DFT results

Q: What does DFT (PBEsol) give for the band of the Hf-N stretch of N bonded to two C and Hf (mixed with the rock of CH3 bonded to N; symmetric N-C stretch of CH3 bonded to N; the higher in wavenumber of 2 such; one mode per cell) at the reacting site before the step O-H* + O-Hf(C5H5)(NMe2)2* → (O)2Hf(C5H5)(NMe2)* + HNMe2 (earlier: HfCp(NMe2)3 binds at O-H and loses NMe2 as HNMe2) on amorphous SiO2 surface with 4.1 OH groups per nm² (1.5 nm² cell) (remark: not checked against measurements; one small patch, and a learned potential made the glass)?
A: The infrared intensity (per cell, field normal to the surface) is 0.6 km/mol.